Computed values

Ge(100)(2×1) with two Cl atoms per dimer (one on each Ge), etch step (*Ge)GeCl3 + HF(g) → *GeH + GeCl3F(g) (HF breaking the last Ge-Ge back bond; once the site has reacted with 2 Cl2), supercell cross-section 1.28 nm² | r2SCAN+rVV10 (remark: includes the strain of a crowded layer; may include the relief of strain in an etched pit) | post-reaction outward dipole of the simulation cell minus that of the pre-reaction surface (any gas-phase product excluded): 0.12 e Å
β-Si3N4(0001) slab with 6.0 NH2 and 6.0 NH surface sites per nm², reaction N-H* + Ta(NtBu)(NEt2)3 → N-Ta(NHtBu)(NEt2)3* (addition across a double bond), slab area 1.50 nm² per cell | r2SCAN+rVV10 | dipole change Δp along the outward normal, adsorbed products vs. surface before the step: 0.02 e Å
amorphous Al2O3 with no adsorbates or capping groups, etch step CF4(g) → CF3 (on 1 Al and 1 O) + F (on 1 Al) (CF4 breaking its C-F bond), supercell cross-section 1.11 nm² | r2SCAN+rVV10 (remark: one patch of a glass that a learned potential made) | shift in the cell's outward dipole moment in the adsorbed-product state, referenced to the surface before the step: -0.16 e Å
H-capped 4H-SiC(11-20), neutral O atom on C's site, slab area 1.07 nm² per cell | r2SCAN+rVV10 | change in the cell's outward dipole (with O in the top atomic layer, without that site's H, from the slab with O in the fifth atomic layer): 0.18 e Å
H-terminated Si0.5Ge0.5(100)-(2×1) with one H per dimer atom, etch step (*Ge)(*Si)Ge(OH)2 + H2O(g) + H2O(g) → (*Ge)Ge(OH)3 + *SiH + H2O(g) (H2O breaking the Ge-Si back bond, with a second H2O as the proton's relay; once the site has reacted with 1 H2O), reacting Ge with initial Ge–O 1.79, 1.80 Å, Ge–Si 2.40 Å and Ge–Ge 2.44 Å, 2.40 Å bond cleaved, 1.22 nm² supercell | r2SCAN+rVV10 (remark: one random arrangement of the alloy) | dipole change Δμ per cell along the outward surface normal (TS minus starting surface): 0.14 e Å | transition-state Hirshfeld charge of the reacting silicon atom: -0.08 e | transition-state Hirshfeld charge of the reacting germanium atom: 0.43 e | post-reaction outward dipole of the simulation cell minus that of the pre-reaction surface (any gas-phase product excluded): -0.08 e Å
α-cristobalite SiO2(101) with 4.9 single silanols per nm², reaction Al-O-H* + SiCl4 → Al-O-SiCl3* + HCl (next cycle's ligand exchange; following O-H* + AlMe3 → O-AlMe2* + CH4 and then O-AlMe2* + H2O → O-AlMe(OH)* + CH4 and then O-AlMe(OH)* + H2O → O-Al(OH)2* + CH4; the grafted Al is bonded to one O and one OH of the surface), 1.63 nm² cell | r2SCAN+rVV10 (remark: the starting surface has a lower form) | difference in surface-normal dipole per cell, reacted surface without any gaseous product minus the step's starting surface (positive towards the vacuum): -0.13 e Å